* SnZnAs2 in R3m: DFT (r2SCAN) (remark: doubtful: it includes the strain energy of another functional's geometry) energy relative to the I-42d structure 43.44 meV/atom
* SiO2 in I41/amd: WC energy relative to the I-42d structure 23.88 meV/atom
* GaAgS2 in R3m: PET-OMAD-S (machine-learned potential) energy relative to the I-42d structure 143.4 meV/atom
* SiS2 in P42/nmc: LDA (VWN) (remark: doubtful: it includes the strain energy of another functional's geometry) energy relative to the I-42d structure 43.91 meV/atom
* InAlN2 in Pna21: DFT (PBE) energy relative to the I-42d structure -17.80 meV/atom
* AgInS2 in R3m: PET-OMat-S (machine-learned potential) energy relative to the I-42d structure 80.84 meV/atom
* InAgSe2 in I41/amd: PET-MAD-S 1.6 (machine-learned potential) energy relative to the I-42d structure 84.42 meV/atom
* SnCdAs2 in P-4m2: LDA (VWN) (remark: doubtful: it includes the strain energy of another functional's geometry) energy relative to the I-42d structure 21.78 meV/atom